1. BaAg2S2 [P-3m1], element: Ag, temperature: 600, vacancies: 0: PET-MAD corrected by r²SCAN+rVV10, by classical dynamics (remark: an upper limit) log tracer diffusion coefficient of Ag (or its upper limit) at 600 K in the perfect crystal -6.27 log₁₀ of cm²/s, log10 of Ag's ionic conductivity (or its upper limit) at 600 K in the perfect crystal, in dynamics under a potential corrected by DFT -1.26 S/cm
2. Ba3Ag4S5 [P-1], element: Ag, temperature: 600, vacancies: 0: PET-MAD corrected by r²SCAN+rVV10, by classical dynamics log tracer diffusion coefficient of Ag (or its upper limit) at 600 K in the perfect crystal -5.10 log₁₀ of cm²/s, log10 of Ag's ionic conductivity (or its upper limit) at 600 K in the perfect crystal, in dynamics under a potential corrected by DFT -0.28 S/cm, activation energy of Ag's diffusion in the perfect crystal, in dynamics under a potential corrected by DFT 0.13 eV